DFT results

Calculations on the FePt5Zn4 (110) surface (P4/mmm) (slab thickness = 7.9 Å) with hybrid DFT (HSE06) yield a density of states within about 0.2 eV of the Fermi level of 0.220 states/eV per atom, a spin polarisation near the Fermi level of -4.43 % and a largest spin moment on one atom of 3.542 μB. With optB86b-vdW+SOC, we obtain for the Fe (111) surface (Fm-3m) (slab thickness = 5.9 Å) a density of states within about 0.2 eV of the Fermi level of 2.158 states/eV per atom and a largest orbital moment on one atom, in size of 0.035 μB. Calculations on a neutral vacancy on the He sublattice in CaHe2ZrF6 (Fm-3m) (supercell size: 40 atoms, reference: pure elements) with r²SCAN+D3(BJ)-ATM yield a formation energy of 0.04 eV. With DFT (r2SCAN), we obtain for CaMgAuIn (C2/m) a density of states within about 0.2 eV of the Fermi level of 0.406 states/eV per atom. Calculations on the RbKPtTe2 (100) surface (Imm2) (slab thickness = 6.0 Å) with DFT (r2SCAN) (remark: doubtful) yield a work function of 3.53 eV. With hybrid DFT (HSE06), we obtain for the LuTlPo2 (11-20) surface (R-3m) (slab thickness = 13.2 Å) a calculated band gap of 1.40 eV. Calculations on NbWIr6 (P-6m2) with hybrid DFT (HSE06) yield a density of states within about 0.4 eV of the Fermi level of 0.354 states/eV per atom. With DFT (r2SCAN), we obtain for a neutral vacancy on the Nb sublattice in CaNb2Ir2 (I4/mmm) (cell size N_atoms = 25) a mean outward shift of the defect site's first shell of neighbours of 0.200 Å and a largest shift of a host atom of 0.203 Å. Calculations on Mg2Sc2Ti (Fmmm) with DFT (r2SCAN) yield a density of states within about 0.4 eV of the Fermi level of 0.831 states/eV per atom. Calculations on Rb2TcBr2I4 (C2/m) with MACE-MPA-0 (machine-learned potential) (remark: without LO-TO splitting) yield a highest zone-center phonon frequency of 192 cm-1. With BEEF-vdW, we obtain for a substitutional Zn impurity at the Pd site (next to 7 Ge and 1 Pd) in Pd3Ge4 (R-3m) (1 in every 12 substituted) (remark: doubtful: it includes the strain energy of another functional's geometry) a substitution energy of 1.03 eV. With DFT-PBEsol, we obtain for a neutral Ru vacancy (site 2 of 2) in Mo3RuIrPt (Amm2) (36-atom cell) a density of states within about 0.4 eV of the Fermi level of 0.863 states/eV per atom.